First-principles data

Formula	Symmetry	Functional	Electronic density of states near the Fermi level (within about 0.2 eV) [states/eV per atom]	VRH shear modulus G [GPa]	VRH Young's modulus [GPa]	Elastic modulus C11 [GPa]	Elastic modulus C12 [GPa]	Elastic modulus C13 [GPa]
Ti4AsInN2	P-6m2	DFT-PBEsol	0.468	104.9	259.4	284.5	89.40	107.9